HfO2:In (6.25 cat%) in the monoclinic P21/c phase with compensating V_O on 1.56% of sites, lattice-matched to the polar phase's (001) plane under +2% biaxial strain, own minimum-energy orientation, cation disorder from a single Hf30In2O63 SQS
functional: DFT (LDA)
remark: not checked against measurements
short lattice constant of the pseudocubic cell: 5.079 angstrom
intermediate pseudo-cubic cell parameter: 5.087 angstrom
longest pseudocubic axis: 5.287 angstrom

a-InGaZnO4 (cooling rate 3 K/ps), O atom (bonded to 1 In and 3 Zn; 3.76 Å from the defect) at an O vacancy (charge 0; the missing O was bonded to 1 In, 1 Ga and 2 Zn; nearest metals In at 1.5 Å, Ga at 1.8 Å, Zn at 2.2 Å, Zn at 2.7 Å and Ga at 3.5 Å)
functional: DFT (r2SCAN)
remark: not checked against measurements; a learned potential made the glass; includes a lasting rearrangement of the glass; with the core hole its sign may differ
initial-state O 1s core-level binding energy shift relative to the O average in the defect-free film: -0.15 eV
initial-state O 1s core-level binding energy shift relative to the same atom in the defect-free structure: 0.04 eV

oxidative addition (OA) saddle point of the gas-phase reaction Co(CO)2(NO) + Si2H6 → Co(SiH3)2(CO)2(NO), elementary reaction 2 of 2 in the spin-singlet route
functional: ωB97X-D3(BJ)
remark: spin-contaminated
Mayer bond order of the longer additional N-Si bond between the two reactants: 0.15
Hirshfeld group charge Q of the atoms originating from the first reactant: 0.01 e

amorphous oxide with a metal composition of In:Ga:Zn = 1:1:2, O atom (bonded to 1 In and 3 Zn; to 1 In and 2 Zn without the defect; 2.41 Å from the defect) at interstitial H (charge -1; as H on metal; nearest metals In at 1.8 Å, In at 2.0 Å, In at 2.9 Å, Zn at 3.0 Å and Zn at 3.0 Å)
functional: DFT (r2SCAN)
remark: not checked against measurements; a learned potential made the glass; usually not the lowest form at this charge; includes a lasting rearrangement of the glass; without the cell's charged background, about 0.2 eV higher per unit of positive charge; with the core hole its sign may differ
initial-state O 1s core-level binding energy shift relative to the O average in the defect-free film: -0.30 eV
initial-state O 1s core-level binding energy shift relative to the same atom in the defect-free structure: -0.13 eV

gas-phase dissociative ionization e⁻ + W(tBu)Cl5 → W(tBu)Cl4⁺ + Cl + 2 e⁻
functional: r2SCAN-D4//ωB97X-D3(BJ)
remark: not checked against measurements; a ground state's spin is unsure
thermodynamic threshold (T = 0 K): 9.78 eV

the gas-phase dissociative electron attachment e⁻ + MoF2Cl2 → MoF2Cl + Cl⁻
functional: r2SCAN-D4//ωB97X-D3(BJ)
remark: not checked against measurements
thermodynamic threshold (T = 0 K): 0.00 eV

polar orthorhombic (Pca21) HfO2 with La on 6.25% of the cation sites and Ta on 6.25% of the cation sites, film orientation (001), +2% biaxial strain, Hf28La2Ta2O64 simulation cell, one quasi-random structure
functional: DFT (LDA)
remark: not checked against measurements
direction-averaged clamped-strain static permittivity: 25.4
ε⊥ (static, normal to the film plane, fixed strain): 24.6
direction-averaged optical permittivity: 5.22
ε11^S (static, a = long axis): 22.0
low-frequency dielectric constant along [010], clamped cell: 29.6
εcc(0) at fixed strain, c being the polar axis: 24.6

SiHMe3 adsorbed on bare monoclinic ZrO2(-111), coverage 0.75 per nm², reacted: split into SiC3H9 (on O) and H (on Zr), 1 Si-H bond opened
functional: r2SCAN+rVV10
remark: not checked against measurements; other products may be lower
E_ads for reactive adsorption from the gas phase (negative if exothermic): -1.43 eV

a-SiO2 (normal density, bond-switching model), one CO2 molecule, at the migration bottleneck of one glass model, inside a ring with 8 Si and 8 O members, centred 2.11 Å from the nearest atom before gas insertion, tightest contact 2.44 Å from guest C to host O
functional: r2SCAN+rVV10
remark: not checked against measurements; the glass is a bond-switching model
permeation barrier (highest point on the lowest-barrier path through the glass, relative to the free gas): 0.73 eV
activation energy for diffusion, from the most stable site to the top of the easiest path through the glass: 1.20 eV
ΔE_ZPE for the barrier to permeation: 0.04 eV

amorphous Si28B24N54C8H10 cell representing SiBCN with 8 at.% H, reaction B-N + HF → B-F + H-N of one molecule with one B-N bond, at one 1.45 Å bond picked for a low transition state and for a low product, with the attacked B bonded to 3 N, and the leaving N to 1 H and 2 B at angles of 104° and 118° to the bond, in the product
functional: r2SCAN+rVV10
remark: the glass is a bond-switching model; the attacked bond doesn't fully break
Bader charge on the attacked B atom: 2.34 e
leaving N Bader charge: -1.74 e
partial charge (Bader) on the molecule's F: -0.86 e
atoms-in-molecules (AIM) net charge of the transferred hydrogen: 0.45 e

diamond cubic Si (Fd-3m), defect pair of substitutional Ga and a Fe interstitial defect (Ga_Si–Fe_i), charge +1, spin 2, about Cs symmetry, nucleus: Si with 3 Si at 2.35 to 2.40 Å, 1 Ga at 2.49 Å and 1 Fe at 2.62 Å, 2.62 Å from the atom with the most spin, mean of 2 alike
functional: DD-PBE0 on HSE06 geometries
remark: the isotropic part lacks core polarization
²⁹Si a_iso: -8.01 MHz
²⁹Si anisotropic hyperfine parameter b (with A∥ = a + 2b): -3.31 MHz

SiH3OH on Mo(110)
functional: RPBE//rev-vdW-DF2
remark: the same calculation in rev-vdW-DF2 missed its lab check on binding energies; some starts fell apart, so it may be short-lived
Gibbs free energy change on adsorption (harmonic) at 200 °C and 10 Pa: -0.69 eV
Gibbs free energy change on adsorption (harmonic) at 300 °C and 10 Pa: -0.43 eV
Gibbs free energy change on adsorption (harmonic) at 400 °C and 10 Pa: -0.17 eV

reaction RuCp2* + H* → Ru(Cp)* + CpH* on Ru(0001) precovered with 10.1 H per nm², lateral cell area: 1.59 nm²
functional: r2SCAN+rVV10//rev-vdW-DF2
remark: the same calculation in rev-vdW-DF2 missed its lab check on clean surfaces' barriers; the search may have missed a lower arrangement of the layer; the path may rise further; only an estimate, as no saddle converged
ΔE‡ from the separately adsorbed reactants: 1.95 eV

the aqueous cleavage of the Ge-Si bond of Ge(OSiH3)2(SiH3)-SiH3 (a cluster model of SiGe under its native oxide) by HF2⁻, 3 further explicit waters, etchant at 1 mol/L, associative path
functional: r2SCAN-D4/SMD//B3LYP-D4
remark: this method missed its lab check; rough, as its top isn't a saddle; ωB97M-V's barriers for Ge and SiGe are far above those from measured etch rates
ΔG‡ at 25 °C (maximum rise in G from the reactants or any prior minimum): 141.8 kJ mol⁻¹
log10 of the pseudo-first-order Eyring rate constant per bond in s⁻¹ at 25 °C and 1 mol/L etchant: -12.1

β-Si3N4(0001) slab terminated by 6.0 NH2 and 6.0 NH per square nanometer of surface, C atom (in C6H16HfN2; bonded to 2 H, N and C; one of 2 alike) of the adsorbed product of the step N-H* + N-Hf(NEtMe)3* → (N)2Hf(NEtMe)2* + HNEtMe (earlier: Hf(NEtMe)4 binds at N-H and loses NEtMe as HNEtMe), coverage 0.67 × 10¹⁴ cm⁻²
functional: r2SCAN ΔSCF on r2SCAN+rVV10 geometries
remark: its lab check passed, but had no case like this; the product may have lower forms
C 1s XPS peak position on a binding-energy scale zeroed at the adsorbate-free surface's vacuum level and calibrated with one measured line: 289.40 eV

the reaction HCOOH* → COOH* + H* on Rh(211)
functional: RPBE//rev-vdW-DF2
energy barrier for the surface reaction from the adsorbed initial state: 0.25 eV
transition-state energy referenced to the vapor-phase reactant: -0.13 eV